Calculated properties

## stannite Cu₂CdSnTe₄, (101) facet, outermost layer a half layer of Cd, subsurface Te, from the bulk band edges
HSE06 results
electron affinity (EA): 4.49 eV

## stannite CCdTS, (110) facet, outermost layer Cu₂S₂, subsurface CdSnS₂, from the bulk band edges
HSE06 results
electron affinity (EA): 5.13 eV

## willemite-type zinc germanate, (11-20) facet, outermost layer O, subsurface 2 O, from the bulk band edges
HSE06 results
electron affinity (EA): 5.00 eV

## triclinic LiMgInMo₃O₁₂ [P-1, no. 2], (010) facet, outermost layer O, subsurface 2 O and Mo, from the bulk band edges
r2SCAN results
electron affinity (EA): 5.13 eV